A sheet of SbVS4 (C2/m) (1 layer) was studied in PBEsol+DMFT, where its largest lasting moment of a d shell in the paramagnet equals 1.588 μB, its largest instantaneous moment of a d shell equals 2.180 μB and its mass enhancement of the quasiparticles equals 3.248.

The (11-20) facet of intermetallic BaAgBi (P-6m2) (film 7.3 angstroms in thickness) was studied in PET-OMat-S (machine-learned potential), where its surface energy equals 0.5 J/m².

MgSc2B6 (P6/mmm) was studied in DFT-HSE06, where its formation energy equals -0.7 eV per atom.

Within HSEsol, the (11-20) surface of RbLaSe2 (R-3m) (17.6 Å film) (remark: doubtful: it includes the strain energy of another functional's geometry) is found to have a surface energy of 0.6 J/m².

Within vdW-DF3-opt2, the (100) facet of intermetallic NbCu2 (I4/mmm) (film 6.8 angstroms in thickness) is found to have a density of states within about 0.2 eV of the Fermi level of 0.816 states/eV per atom.

The (010) facet of Y3Ni2Si2 (yttrium nickel silicide) (Immm) (film 10.1 angstroms in thickness) was studied in DFT-r2SCAN, where its surface energy equals 1.6 J/m².

A Cd(Se) center (site 2 of 2) in GaSe (gallium selenide) (P-6m2) (1/16 substitution) was studied in r²SCAN+D3(BJ) (remark: doubtful), where its substitution energy equals 3.2 eV.

A Ca(Pt) center in moncheite (PtTe2) (1/18 substitution) was studied in DFT-PBEsol (remark: doubtful: it relaxed to a cell whose proportions differ from the given one's by over 8%), where its substitution energy equals -0.5 eV.